Simulation summary

a short-circuited TiN(111)/Hf0.5Zr0.5O2(001)/TiN(111) capacitor with a polar Pca2_1 film and Ti-terminated electrodes (8 cation planes thick, ordered alloy, rock-salt TiN strained to fit the film, abrupt single-domain model, polarization counted from cubic fluorite, with 1 O added for each outermost cation at its top interface, polarized away from the top interface, at the interface that the polarization points away from) was studied in r²SCAN+rVV10 (remark: not checked against measurements; the film became distorted at an interface), where its distance from the film's outermost cations to the electrode's first plane equals 2.90 Å, its buckling of the electrode's first plane equals 0.18 Å, its Bader charge of the nearer half of the electrode equals 11.48 e/nm², its mean Bader charge of the film's outermost O equals -1.31 e and its greatest height of the film's O beyond its outermost cations equals 1.83 Å. Within r²SCAN+rVV10, an orthorhombic (Pca2_1) Hf0.5Zr0.5O2(001) ferroelectric capacitor with Au(111) electrodes at zero bias (8 cation planes thick, ordered alloy, fcc Au strained to fit the film, abrupt single-domain model, polarization counted from cubic fluorite, at the interface that the polarization points toward) (remark: not checked against measurements; an electrode reconstructed) is found to have a distance from the film's outermost cations to the electrode's first plane of 2.68 Å, a buckling of the electrode's first plane of 0.56 Å, a Bader charge of the nearer half of the electrode of -2.34 e/nm², a mean Bader charge of the film's outermost O of -1.26 e and a greatest height of the film's O beyond its outermost cations of 0.37 Å. Within r²SCAN+rVV10, an orthorhombic (Pca2_1) ZrO2(001) ferroelectric capacitor with Ti(0001) electrodes at zero bias (8 cation planes thick, hcp Ti strained to fit the film, abrupt single-domain model, polarization counted from cubic fluorite, at the interface that the polarization points toward) (remark: not checked against measurements; the film became distorted at an interface; the film reconstructed here) is found to have a distance from the film's outermost cations to the electrode's first plane of 2.59 Å, a buckling of the electrode's first plane of 0.35 Å, a Bader charge of the nearer half of the electrode of 5.98 e/nm², a mean Bader charge of the film's outermost O of -1.42 e and a greatest height of the film's O beyond its outermost cations of 1.58 Å. Within r²SCAN+rVV10, a short-circuited WN(0001)/Hf0.5Zr0.5O2(001)/WN(0001) capacitor with a polar Pca2_1 film and N-terminated electrodes (8 cation planes thick, ordered alloy, NiAs-type WN strained to fit the film, abrupt single-domain model, polarization counted from cubic fluorite, at the interface that the polarization points toward) (remark: not checked against measurements; the electrode is strained by up to 7.2%; the relaxation didn't fully converge; an electrode reconstructed; the film reconstructed here) is found to have a distance from the film's outermost cations to the electrode's first plane of 2.15 Å, a buckling of the electrode's first plane of 0.70 Å, a Bader charge of the nearer half of the electrode of -3.49 e/nm², a mean Bader charge of the film's outermost O of -1.25 e and a greatest height of the film's O beyond its outermost cations of 0.17 Å. Within r²SCAN+rVV10, a short-circuited MoN(0001)/HfO2(001)/MoN(0001) capacitor with a polar Pca2_1 film and N-terminated electrodes (8 cation planes thick, NiAs-type MoN strained to fit the film, abrupt single-domain model, polarization counted from cubic fluorite, polarity named as it started, at the interface that the polarization points toward) (remark: not checked against measurements; the electrode is strained by up to 5.7%; the film didn't stay uniform, so its phase and any polarization are only the starting ones; an electrode reconstructed; the film reconstructed here) is found to have a distance from the film's outermost cations to the electrode's first plane of 1.95 Å, a buckling of the electrode's first plane of 0.21 Å, a Bader charge of the nearer half of the electrode of -4.10 e/nm², a mean Bader charge of the film's outermost O of -1.24 e and a greatest height of the film's O beyond its outermost cations of 0.18 Å. Within r²SCAN+rVV10, the Al(111)/w-Al0.67Sc0.33N(0001)/Al(111) capacitor in short circuit (8 cation planes thick, ordered alloy with zigzag chains of the rarer cation, fcc Al strained to fit the film, abrupt single-domain model, with 1 N added for each outermost cation at its top interface, polarized away from the top interface, at the interface that the polarization points toward) (remark: not checked against measurements; an electrode reconstructed) is found to have a distance from the film's outermost cations to the electrode's first plane of 2.71 Å, a buckling of the electrode's first plane of 0.07 Å, a Bader charge of the nearer half of the electrode of -2.78 e/nm², a mean Bader charge of the film's outermost N of -2.24 e and a greatest height of the film's N beyond its outermost cations of -0.50 Å. Within r²SCAN+rVV10, a shorted capacitor of tetragonal (P4mm) PbTiO3 (001) between SrO-ended SrRuO3(001) electrodes (17 cation planes thick, ending in TiO2, cubic perovskite SrRuO3 strained to fit the film, abrupt single-domain model, with Hf in place of all the outermost cations at its top interface, polarized toward the top interface, at the interface that the polarization points away from) (remark: not checked against measurements) is found to have a distance from the film's outermost cations to the electrode's first plane of 2.07 Å, a buckling of the electrode's first plane of 0.24 Å, a Bader charge of the nearer half of the electrode of 2.40 e/nm², a mean Bader charge of the film's outermost O of -1.29 e and a greatest height of the film's O beyond its outermost cations of 0.23 Å. Within r²SCAN+rVV10, an m-phase (P21/c) Hf0.5Zr0.5O2(001) capacitor with Mo(110) top and bottom electrodes shorted together (8 cation planes thick, ordered alloy, clamped to the polar phase's lattice, twofold axis a along the polar phase's long axis, bcc Mo strained to fit the film, abrupt single-domain model, at the narrower of its two interfaces) (remark: not checked against measurements) is found to have a distance from the film's outermost cations to the electrode's first plane of 2.72 Å, a buckling of the electrode's first plane of 0.57 Å, a Bader charge of the nearer half of the electrode of 1.56 e/nm², a mean Bader charge of the film's outermost O of -1.27 e and a greatest height of the film's O beyond its outermost cations of 1.30 Å. Within r²SCAN+rVV10, a shorted capacitor of polar (Pca21) Hf0.5Zr0.5O2 (001) between W(110) electrodes (8 cation planes thick, ordered alloy, bcc W strained to fit the film, abrupt single-domain model, polarization counted from cubic fluorite, with Ti in place of all the outermost cations at its top interface, polarized toward the top interface, at the interface that the polarization points toward) (remark: not checked against measurements; the film reconstructed here) is found to have a distance from the film's outermost cations to the electrode's first plane of 2.41 Å, a buckling of the electrode's first plane of 0.36 Å, a Bader charge of the nearer half of the electrode of 1.43 e/nm², a mean Bader charge of the film's outermost O of -1.20 e and a greatest height of the film's O beyond its outermost cations of 1.17 Å. a zero-bias junction of w-AlN(0001) with Si-terminated NiSi2(001) on both sides (8 cation planes thick, fluorite-type NiSi2 strained to fit the film, abrupt single-domain model, at the interface that the polarization points away from) was studied in r²SCAN+rVV10 (remark: not checked against measurements; an electrode reconstructed), where its distance from the film's outermost cations to the electrode's first plane equals 2.46 Å, its buckling of the electrode's first plane equals 0.83 Å, its Bader charge of the nearer half of the electrode equals 6.36 e/nm², its mean Bader charge of the film's outermost N equals -2.37 e and its greatest height of the film's N beyond its outermost cations equals 0.72 Å. a zero-bias junction of w-Al0.67Sc0.33N(0001) with Ti-terminated TiN(111) on both sides (8 cation planes thick, ordered alloy with zigzag chains of the rarer cation, rock-salt TiN strained to fit the film, abrupt single-domain model, with 1 N added for each outermost cation at its top interface, polarized toward the top interface, at the interface that the polarization points away from) was studied in r²SCAN+rVV10 (remark: not checked against measurements; the electrode is strained by up to 5.6%), where its distance from the film's outermost cations to the electrode's first plane equals 2.46 Å, its buckling of the electrode's first plane equals 0.08 Å, its Bader charge of the nearer half of the electrode equals 6.01 e/nm², its mean Bader charge of the film's outermost N equals -2.18 e and its greatest height of the film's N beyond its outermost cations equals 0.86 Å. Within r²SCAN+rVV10, an orthorhombic (Pca2_1) HfO2(001) ferroelectric capacitor with Ir(111) electrodes at zero bias (8 cation planes thick, fcc Ir strained to fit the film, abrupt single-domain model, polarization counted from cubic fluorite, at the interface that the polarization points away from) (remark: not checked against measurements; the electrode is strained by up to 6.4%) is found to have a distance from the film's outermost cations to the electrode's first plane of 3.16 Å, a buckling of the electrode's first plane of 0.00 Å, a Bader charge of the nearer half of the electrode of 1.19 e/nm², a mean Bader charge of the film's outermost O of -1.13 e and a greatest height of the film's O beyond its outermost cations of 1.18 Å. Within r²SCAN+rVV10, a metal-ferroelectric-metal stack of (001)-oriented P4mm BaTiO3 and Pd(001) electrodes at zero bias (16 cation planes thick, ending in TiO2 below and BaO above, fcc Pd strained to fit the film, abrupt single-domain model, polarized toward the top interface, reached by spontaneous reversal from the opposite polarity, at the interface that the polarization points toward) (remark: not checked against measurements) is found to have a distance from the film's outermost cations to the electrode's first plane of 2.89 Å, a buckling of the electrode's first plane of 0.15 Å, a Bader charge of the nearer half of the electrode of -1.44 e/nm², a mean Bader charge of the film's outermost O of -1.23 e and a greatest height of the film's O beyond its outermost cations of -0.14 Å. Within r²SCAN+rVV10, a shorted capacitor of polar (Pca21) Hf0.5Zr0.5O2 (001) on Ti-ended TiN(111) and under W(110) (8 cation planes thick, ordered alloy, rock-salt TiN and bcc W strained to fit the film, abrupt single-domain model, polarization counted from cubic fluorite, polarized toward the top interface, at the interface that the polarization points toward) (remark: not checked against measurements) is found to have a distance from the film's outermost cations to the electrode's first plane of 2.54 Å, a buckling of the electrode's first plane of 0.33 Å, a Bader charge of the nearer half of the electrode of -0.23 e/nm², a mean Bader charge of the film's outermost O of -1.26 e and a greatest height of the film's O beyond its outermost cations of 0.87 Å. a metal-ferroelectric-metal stack of (001)-oriented P4mm PbTiO3 and Ir(001) electrodes at zero bias (17 cation planes thick, ending in TiO2, fcc Ir strained to fit the film, abrupt single-domain model, at the interface that the polarization points away from) was studied in r²SCAN+rVV10 (remark: not checked against measurements), where its distance from the film's outermost cations to the electrode's first plane equals 2.27 Å, its buckling of the electrode's first plane equals 0.00 Å, its Bader charge of the nearer half of the electrode equals 1.77 e/nm², its mean Bader charge of the film's outermost O equals -1.11 e and its greatest height of the film's O beyond its outermost cations equals 0.23 Å. Within r²SCAN+rVV10, FE Hf0.5Zr0.5O2(111) (Pca2_1) between (111)-oriented copper plates with no voltage across them (6 cation planes thick, ordered alloy, fcc Cu strained to fit the film, abrupt single-domain model, polarization counted from cubic fluorite, at the interface that the polarization points away from) (remark: not checked against measurements; the electrode is strained by up to 5.7%) is found to have a distance from the film's outermost cations to the electrode's first plane of 2.95 Å, a buckling of the electrode's first plane of 0.45 Å, a Bader charge of the nearer half of the electrode of 1.18 e/nm², a mean Bader charge of the film's outermost O of -1.29 e and a greatest height of the film's O beyond its outermost cations of 1.23 Å. a shorted capacitor of wurtzite Al0.67Sc0.33N (0001) between Pt(111) electrodes (8 cation planes thick, ordered alloy with zigzag chains of the rarer cation, fcc Pt strained to fit the film, abrupt single-domain model, with 1/3 N removed for each outermost cation at its top interface, polarized toward the top interface, at the interface that the polarization points away from) was studied in r²SCAN+rVV10 (remark: not checked against measurements), where its distance from the film's outermost cations to the electrode's first plane equals 2.55 Å, its buckling of the electrode's first plane equals 0.41 Å, its Bader charge of the nearer half of the electrode equals 0.39 e/nm², its mean Bader charge of the film's outermost N equals -1.84 e and its greatest height of the film's N beyond its outermost cations equals 0.47 Å. Within r²SCAN+rVV10, the Pt(111)/w-Zn0.67Mg0.33O(0001)/Pt(111) capacitor in short circuit (8 cation planes thick, ordered alloy with zigzag chains of the rarer cation, fcc Pt strained to fit the film, abrupt single-domain model, at the interface that the polarization points away from) (remark: not checked against measurements) is found to have a distance from the film's outermost cations to the electrode's first plane of 2.68 Å, a buckling of the electrode's first plane of 0.26 Å, a Bader charge of the nearer half of the electrode of 1.77 e/nm², a mean Bader charge of the film's outermost O of -1.23 e and a greatest height of the film's O beyond its outermost cations of 0.55 Å. a Pca21 Hf0.5Zr0.5O2(001) capacitor with LaO-terminated LaNiO3(001) electrodes under short-circuit boundary conditions (8 cation planes thick, ordered alloy, cubic perovskite LaNiO3 strained to fit the film, abrupt single-domain model, polarization counted from cubic fluorite, at the interface that the polarization points away from) was studied in r²SCAN+rVV10 (remark: not checked against measurements; the electrode is strained by up to 6.2%; an electrode reconstructed), where its distance from the film's outermost cations to the electrode's first plane equals 2.73 Å, its buckling of the electrode's first plane equals 0.98 Å, its Bader charge of the nearer half of the electrode equals 2.31 e/nm², its mean Bader charge of the film's outermost O equals -1.32 e and its greatest height of the film's O beyond its outermost cations equals 1.20 Å. Within r²SCAN+rVV10, an orthorhombic (Pca2_1) Hf0.5Zr0.5O2(111) ferroelectric capacitor with Ru(0001) electrodes at zero bias (6 cation planes thick, ordered alloy, at +1% biaxial strain, hcp Ru strained to fit the film, abrupt single-domain model, polarization counted from cubic fluorite, at the interface that the polarization points toward) (remark: not checked against measurements) is found to have a distance from the film's outermost cations to the electrode's first plane of 2.78 Å, a buckling of the electrode's first plane of 0.15 Å, a Bader charge of the nearer half of the electrode of -0.71 e/nm², a mean Bader charge of the film's outermost O of -1.27 e and a greatest height of the film's O beyond its outermost cations of 0.78 Å. Within r²SCAN+rVV10, a short-circuited WN(0001)/HfO2(001)/WN(0001) capacitor with a polar Pca2_1 film and W-terminated electrodes (8 cation planes thick, NiAs-type WN strained to fit the film, abrupt single-domain model, polarization counted from cubic fluorite, at the interface that the polarization points toward) (remark: not checked against measurements; the electrode is strained by up to 6.7%) is found to have a distance from the film's outermost cations to the electrode's first plane of 2.55 Å, a buckling of the electrode's first plane of 0.28 Å, a Bader charge of the nearer half of the electrode of -0.29 e/nm², a mean Bader charge of the film's outermost O of -1.25 e and a greatest height of the film's O beyond its outermost cations of 0.65 Å. the W(111)/w-AlN(0001)/W(111) capacitor in short circuit (8 cation planes thick, bcc W strained to fit the film, abrupt single-domain model, at the interface that the polarization points toward) was studied in r²SCAN+rVV10 (remark: not checked against measurements), where its distance from the film's outermost cations to the electrode's first plane equals 2.15 Å, its buckling of the electrode's first plane equals 0.26 Å, its Bader charge of the nearer half of the electrode equals -4.40 e/nm², its mean Bader charge of the film's outermost N equals -2.38 e and its greatest height of the film's N beyond its outermost cations equals -0.42 Å. Within r²SCAN+rVV10, a zero-bias junction of w-Zn0.67Mg0.33O(0001) with N-terminated NbN(111) on both sides (t = 8 cation layers, cation-ordered alloy (minority species in zigzag chains), NbN (B1) strained to lattice-match the film, abrupt monodomain model, P directed toward this interface) (remark: not checked against measurements; an electrode reconstructed) is found to have a distance from the film's outermost cations to the electrode's first plane of 2.03 Å, a buckling of the electrode's first plane of 0.02 Å, a Bader charge of the nearer half of the electrode of -2.80 e/nm², a mean Bader charge of the film's outermost O of -1.41 e and a greatest height of the film's O beyond its outermost cations of -0.61 Å. Within r²SCAN+rVV10, a shorted capacitor of tetragonal (P4mm) BaTiO3 (001) between Rh(001) electrodes (16 cation planes thick, ending in TiO2 below and BaO above, fcc Rh strained to fit the film, abrupt single-domain model, polarized toward the top interface, at the interface that the polarization points away from) (remark: not checked against measurements) is found to have a distance from the film's outermost cations to the electrode's first plane of 2.12 Å, a buckling of the electrode's first plane of 0.00 Å, a Bader charge of the nearer half of the electrode of 1.03 e/nm², a mean Bader charge of the film's outermost O of -1.16 e and a greatest height of the film's O beyond its outermost cations of 0.09 Å.